Computed values

Q: What does r2SCAN+rVV10 give for NiFeTe₂ (space group P4̄m2)?
A: The Ni 3d orbital occupancy per atom is 8.9, the occupied Ni 3d band center relative to the Fermi level is -1.79 eV, the Fe 3d orbital occupancy per atom is 6.6, the occupied Fe 3d band center relative to the Fermi level is -3.18 eV, the Te 5s orbital occupancy per atom is 1.9 and the occupied Te 5s band center relative to the Fermi level is -11.66 eV.

Task: estimate the r2SCAN+rVV10 result for AgPbZnCl₅ (space group C2/c).
Answer: Ag 4d orbital occupancy per atom 9.9, centre of gravity of the occupied Ag 4d states with respect to the top of the valence band -1.42 eV, Pb 6s orbital occupancy per atom 2.0, centre of gravity of the occupied Pb 6s states with respect to the top of the valence band -6.06 eV, Pb 6p orbital occupancy per atom 1.2 and Zn 3d orbital occupancy per atom 10

Task: estimate the r²SCAN result for CoGa₂ (space group Fddd).
Answer: Co 3d orbital occupancy per atom 8.0, occupied Co 3d band center relative to the Fermi level -1.73 eV, Ga 4s orbital occupancy per atom 1.1, occupied Ga 4s band center relative to the Fermi level -6.56 eV, Ga 4p orbital occupancy per atom 2.1 and occupied Ga 4p band center relative to the Fermi level -4.22 eV

Q: What does r²SCAN give for Ti₃Al₂Sn (space group Cmmm)?
A: The Ti 3d orbital occupancy per atom is 3.0, the occupied Ti 3d band center relative to the Fermi level is -1.45 eV, the Al 3p orbital occupancy per atom is 2.4, the occupied Al 3p band center relative to the Fermi level is -3.26 eV, the Sn 5s orbital occupancy per atom is 1.3 and the occupied Sn 5s band center relative to the Fermi level is -8.45 eV.

Q: What does r²SCAN give for Hf₄Fe₂Sn₅ (space group P2/m)?
A: The Hf 5d orbital occupancy per atom is 3.2, the occupied Hf 5d band center relative to the Fermi level is -2.57 eV, the Fe 3d orbital occupancy per atom is 6.9, the occupied Fe 3d band center relative to the Fermi level is -1.93 eV, the Sn 5s orbital occupancy per atom is 1.4 and the occupied Sn 5s band center relative to the Fermi level is -7.96 eV.

Task: estimate the r2SCAN+rVV10 result for Li₄HgCl₆ (space group Cm).
Answer: Hg 5d orbital occupancy per atom 10, centre of gravity of the occupied Hg 5d states with respect to the top of the valence band -5.44 eV, Cl 3p orbital occupancy per atom 5.7 and centre of gravity of the occupied Cl 3p states with respect to the top of the valence band -1.87 eV

Q: What does r2SCAN+rVV10 give for K₈AlSb₄ (space group Fd3̄m)?
A: The K 3p orbital occupancy per atom is 6.0, the occupied K 3p band center relative to the Fermi level is -14.63 eV, the Al 3p orbital occupancy per atom is 2.0, the Sb 5s orbital occupancy per atom is 1.7, the occupied Sb 5s band center relative to the Fermi level is -7.90 eV and the Sb 5p orbital occupancy per atom is 4.4.

Task: estimate the r2SCAN+U result for Fr₂TlMo₃F₁₂ (space group R3̄m).
Answer: Tl 6s orbital occupancy per atom 1.9, centre of gravity of the occupied Tl 6s states with respect to the top of the valence band -3.03 eV, Tl 6p orbital occupancy per atom 0.4, centre of gravity of the occupied Tl 6p states with respect to the top of the valence band -4.36 eV, Mo 4d orbital occupancy per atom 3.8 and centre of gravity of the occupied Mo 4d states with respect to the top of the valence band -2.84 eV

Task: estimate the r²SCAN result for Zr₂ZnC (space group R3̄m).
Answer: Zr 4d orbital occupancy per atom 3.1, occupied Zr 4d band center relative to the Fermi level -2.32 eV, Zn 3d orbital occupancy per atom 9.9, occupied Zn 3d band center relative to the Fermi level -7.15 eV, C 2p orbital occupancy per atom 3.3 and occupied C 2p band center relative to the Fermi level -3.14 eV

Q: What does r2SCAN+rVV10 give for RbLiCe₂Se₄ (space group Cmcm)?
A: The Rb 4p orbital occupancy per atom is 6.0, the centre of gravity of the occupied Rb 4p states with respect to the top of the valence band is -11.26 eV, the Ce 5d orbital occupancy per atom is 1.7, the Ce 4f orbital occupancy per atom is 1.2, the centre of gravity of the occupied Ce 4f states with respect to the top of the valence band is -0.24 eV and the Se 4p orbital occupancy per atom is 4.8.

Task: estimate the r²SCAN result for Sr₂InO₃F (space group P4/nmm).
Answer: In 5s orbital occupancy per atom 0.5, centre of gravity of the occupied In 5s states with respect to the top of the valence band -5.32 eV, In 5p orbital occupancy per atom 0.7, centre of gravity of the occupied In 5p states with respect to the top of the valence band -3.24 eV, O 2p orbital occupancy per atom 5.2 and centre of gravity of the occupied O 2p states with respect to the top of the valence band -1.85 eV

Q: What does r2SCAN+U give for SrCa₇Mn₅Ti₃O₂₂ (space group P1)?
A: The Mn 3d orbital occupancy per atom is 4.9, the centre of gravity of the occupied Mn 3d states with respect to the top of the valence band is -3.87 eV, the Ti 3d orbital occupancy per atom is 2.0, the centre of gravity of the occupied Ti 3d states with respect to the top of the valence band is -3.94 eV, the O 2p orbital occupancy per atom is 5.1 and the centre of gravity of the occupied O 2p states with respect to the top of the valence band is -2.98 eV.

Task: estimate the r2SCAN+rVV10 result for C₈H₁₂Ag₂FeN₄O₂S₂ (space group P2₁/c).
Answer: Ag 4d orbital occupancy per atom 9.7, centre of gravity of the occupied Ag 4d states with respect to the top of the valence band -4.09 eV, Fe 3d orbital occupancy per atom 6.5, centre of gravity of the occupied Fe 3d states with respect to the top of the valence band -1.04 eV, C 2p orbital occupancy per atom 3.0 and centre of gravity of the occupied C 2p states with respect to the top of the valence band -5.61 eV

Task: estimate the r²SCAN result for Ti5RuPd4 (space group P4/mmm).
Answer: Ti 3d orbital occupancy per atom 2.8, occupied Ti 3d band center relative to the Fermi level -2.17 eV, Ru 4d orbital occupancy per atom 7.4, occupied Ru 4d band center relative to the Fermi level -3.33 eV, Pd 4d orbital occupancy per atom 9.2 and occupied Pd 4d band center relative to the Fermi level -3.92 eV

Q: What does r2SCAN+rVV10 give for Cs3ScO3 (space group P21/c)?
A: The Cs 5p orbital occupancy per atom is 5.9, the centre of gravity of the occupied Cs 5p states with respect to the top of the valence band is -7.80 eV, the Sc 3d orbital occupancy per atom is 1.4, the centre of gravity of the occupied Sc 3d states with respect to the top of the valence band is -1.23 eV, the O 2p orbital occupancy per atom is 5.2 and the centre of gravity of the occupied O 2p states with respect to the top of the valence band is -0.86 eV.

Q: What does r2SCAN+U give for Mg₁₄ZnFeO₁₆ (space group Pmmm)?
A: The Zn 3d orbital occupancy per atom is 9.9, the centre of gravity of the occupied Zn 3d states with respect to the top of the valence band is -5.83 eV, the Fe 3d orbital occupancy per atom is 6.2, the centre of gravity of the occupied Fe 3d states with respect to the top of the valence band is -3.37 eV, the O 2p orbital occupancy per atom is 5.5 and the centre of gravity of the occupied O 2p states with respect to the top of the valence band is -3.83 eV.